{"formula": "antigorite (Mg48Si34O85(OH)62)", "xc": "r²SCAN", "formation energy [eV per atom]": -2.5, "observed": "formation enthalpy -70905 kJ/mol (antigorite, 298 K, natural sample B, slight iron content, drop solution calorimetry)"}
{"formula": "AgTe", "sg": "Pnma, no. 62", "xc": "PBEsol", "formation energy [eV per atom]": 0.0}
{"formula": "sphene (CaTiSiO5)", "sg": "C2/c, no. 15", "xc": "HSEsol", "formation energy [eV per atom]": -3.3, "observed": "CaTiSiO5 (titanite, P21/c): formation enthalpy -2601.4 kJ/mol, or -3.3702 eV/atom (298.15 K)"}
{"formula": "chalcopyrite CuGaS2", "xc": "r²SCAN", "formation energy [eV per atom]": -0.7}